HSE06 gives Ti2Mo2N3 (space group I4/mmm) (remark: doubtful: it includes the strain energy of another functional's geometry) a formation energy of -1.11 eV/atom.
LDA gives the (10-10) surface of CaAgBi (space group P63mc) (16.7 Å film) a work function of 4.29 eV.
r2SCAN predicts that Pt2PdGe4 (space group R-3m) has a density of states N(E) averaged over approximately E_F ± 0.2 eV of 0.328 states/eV per atom.
r2SCAN gives SnSi4C2Ge3 (space group Cm) a cell length a of 6.357 Å, a lattice parameter b of 18.51 Å and a c of 3.542 Å.
r2SCAN+rVV10 gives a NbTiCN(001) slab (space group C2/m) (15.5 Å film) a surface energy per unit area of 2.20 J m-2.
HSE06 gives Na2LiTeF (space group P4/mmm) a calculated energy gap of 3.25 eV.
r2SCAN predicts that the (110) surface of Zr4ZnIn (space group C2/m) (10.9 Å film) has a surface energy per unit area of 1.65 J m-2.
HSE06 predicts that an In₂Co(010) slab (space group Fddd) (4.7 Å film) (remark: doubtful: it includes the strain energy of another functional's geometry) has a surface energy per unit area of 0.31 J m-2.
HSE06 gives a neutral S vacancy (next to 3 Cd and 1 Zn) in Cd4Zn2S3Te3 (space group P1) (24-atom cell) a calculated max. energy gap near E_F of 1.470 eV and a calculated E_gap (HOMO-LUMO) of 1.470 eV.
r2SCAN+D3(BJ) predicts that a substitutional C impurity at the O site (CO) (4-fold site) in high-pressure clinoenstatite (magnesium metasilicate) (space group C2/c) (1 in 24) has a net spin magnetic moment per cell of 2 μ_B and a max. atomic spin moment m_s of 0.978 μ_B.
PBEsol gives Cd₂TlRbK₂Si₂S₈ (space group P222) an effective mass of electrons of 0.48 mₑ.
HSE06+D3(BJ) predicts that a neutral Se antisite on the Te site (SeTe) (site 6 of 8) in Bi₄Sb₂SeTe₈ (space group P3m1) (45-atom cell, from the pure elements) (remark: doubtful: it includes the strain energy of another functional's geometry) has a ΔE_f of -0.07 eV.
HSE06 predicts that the (001) surface plane of SrO₂ (strontium dioxide) (space group Immm) (9.7 Å film) has a calculated energy gap of 3.65 eV.
PBEsol gives a GaInAsSb(110) slab (space group P222₁) (8.6 Å film) an electron affinity (EA) of 3.86 eV.
LDA predicts that a Cd₂OSe(100) slab (space group Cmc2₁) (3.7 Å film) has an ionization potential of 5.99 eV.
r2SCAN predicts that a PdBaSi₃(100) slab (space group I4mm) (6.6 Å film) has a work function of 3.57 eV.
HSE06 gives a Ga₃InN₃As(010) slab (space group Cm) (5.2 Å film) (remark: doubtful: it includes the strain energy of another functional's geometry) a surface energy per unit area of 0.68 J m-2.
PET-OMat-S (machine-learned potential) gives a neutral C interstitial (Cᵢ) in AlCuAg₂ (space group P2/m) (32-atom cell, from the pure elements) a ΔE_f of 2.18 eV.
PBEsol predicts that the (100) surface of WPd2 (space group Immm) (5.5 Å film) has a calculated energy gap of 0.00 eV.
PET-OMat-S (machine-learned potential) predicts that Zr3CN2 (space group P-6m2) has an incompressibility of 223 GPa.
N12 predicts that the (110) surface of Rb2NaRhF6 (space group Fm-3m) (12.0 Å film) has an electron affinity (EA) of 3.43 eV.
PBEsol gives a substitutional Zr impurity at the Ta site (ZrTa) in InPt₉Ta₂ (space group P4/mmm) (1 in 4) a ΔE_sub of -1.83 eV.
LDA gives a substitutional Bi impurity at the Ge site (BiGe) (site 1 of 2) in CdAg₄Ge₂S₇ (space group Cc) (1 in 4) a calculated max. energy gap near E_F of 0.676 eV and a calculated E_gap (HOMO-LUMO) of 0.000 eV.
rMS-RPBEl predicts that a MnCr₂V(110) slab (space group F4̄3m) (8.0 Å film) (remark: doubtful: the run may have ended in a false, metastable or unconverged electronic or spin state) has a work function of 4.47 eV.